First-principles data

At the r2SCAN meta-GGA level, a neutral Pt-site vacancy (site 1 of 2) in orthorhombic Pt3Fe2 [Fdd2, no. 43] (30 atoms per supercell) shows a density of states within about 0.4 eV of the Fermi level of 0.651 states/eV per atom, a spin polarisation near the Fermi level of -51.11 %, a net spin moment of the cell of 46.12 μB and a largest spin moment on one atom of 3.429 μB.
At the LDA+U level, fluorite UO2 (remark: doubtful) shows a density of states within about 0.4 eV of the Fermi level of 1.412 states/eV per atom and a spin polarisation near the Fermi level of 99.97 %.
According to HSE06 hybrid DFT, orthorhombic Al3Pt4Sr2Si [C222, no. 21] has a density of states within about 0.4 eV of the Fermi level of 0.382 states/eV per atom.
At the vdW-DF level, a neutral Ga-on-Ir antisite defect (site 1 of 3) in tetragonal Ga3CuIr4La2 [P-4m2, no. 115] (30 atoms per supercell) shows a density of states within about 0.4 eV of the Fermi level of 0.484 states/eV per atom.
According to r2SCAN meta-GGA, monoclinic ordered Zr0.5Ti0.5Ag4 [C2/m, no. 12] has a density of states within about 0.4 eV of the Fermi level of 0.478 states/eV per atom, a shear modulus (Hill average) of 33.86 GPa, a Young's modulus (Hill average) of 92.17 GPa, an energy of mixing from ZrAg4 and TiAg4 in the Immm structure of 1.472 meV/atom, a Poisson's ratio (Hill average) of 0.361 and a longitudinal speed of sound in a polycrystal of 4.052 km/s.
According to HSE06 hybrid DFT, a W atom occupying a Mo lattice site in tetragonal MoTi2Si2 [P4/mbm, no. 127] (1-in-6 replacement) has a density of states within about 0.4 eV of the Fermi level of 0.324 states/eV per atom.
At the r2SCAN meta-GGA level, a neutral O interstitial defect in tetragonal CuAu2Ta [P4/mmm, no. 123] (32 atoms per supercell) shows a density of states within about 0.4 eV of the Fermi level of 0.529 states/eV per atom.
At the vdW-DF2 level, neutral interstitial Ge in tetragonal Cu4PdCa2Ge3 [P-4m2, no. 115] (30 atoms per supercell) shows a density of states within about 0.4 eV of the Fermi level of 0.379 states/eV per atom.
At the DFT (PBEsol) level, a neutral Pt-site vacancy in rhombohedral Cu6Pt [R-3m, no. 166] (28 atoms per supercell) shows a density of states within about 0.4 eV of the Fermi level of 0.320 states/eV per atom.
At the EV93 level, a neutral Ba-on-Sr antisite defect in rhombohedral AlPdSrBa [R3m, no. 160] (28 atoms per supercell) shows a density of states within about 0.4 eV of the Fermi level of 0.919 states/eV per atom.
According to HSE06 hybrid DFT, cubic PtSrRa2O6 [Fm-3m, no. 225] (remark: doubtful: the cells may be in different spin or electronic states, so their differences needn't come from the stated change) has a density of states within about 0.4 eV of the Fermi level of 0.624 states/eV per atom.
According to rVV10, tetragonal In3Pd12W [P4/mmm, no. 123] has a density of states within about 0.4 eV of the Fermi level of 0.545 states/eV per atom.
According to HISS, orthorhombic Cu11LiPt4 [Ama2, no. 40] (well-separated dopants) has a density of states within about 0.4 eV of the Fermi level of 0.218 states/eV per atom.
At the HISS level, a neutral Pd-site vacancy in tetragonal PdCoCaGe2 [I-4m2, no. 119] (25 atoms per supercell) shows a density of states within about 0.4 eV of the Fermi level of 0.323 states/eV per atom, a spin polarisation near the Fermi level of 5.84 %, a net spin moment of the cell of 8.223 μB and a largest spin moment on one atom of 1.904 μB.
At the HSE06 hybrid DFT level, a neutral Pd vacancy (site 1 of 3) in Ba2SrPd9 [C2/m] (36-atom cell) shows a density of states within about 0.4 eV of the Fermi level of 0.525 states/eV per atom.
According to DFT (PBEsol), rhombohedral Al3Pd4Zr [R-3m, no. 166] has a density of states within about 0.4 eV of the Fermi level of 0.541 states/eV per atom.